DFT results

At the r2SCAN meta-GGA level, Gd2Pd2O7 (space group Imma, #74) shows a mean atomic volume of 12.1 Å^3/atom.